HSE06 hybrid DFT gives a complex of Li at the Mg position and Sc at the Mg position (Li_Mg–Sc_Mg) in cubic magnesia (MgO) (Fm-3m) (charge +1, spin 1/2, about Cs symmetry, nucleus: O with 6 Mg at 2.08 to 2.14 Å, 2.93 Å from the atom with the most spin, mean of 2 alike) (remark: HSE06, which gave the structure, may spread the hole too far) a net p spin on the atom (in its PAW sphere) of 0.037 electrons.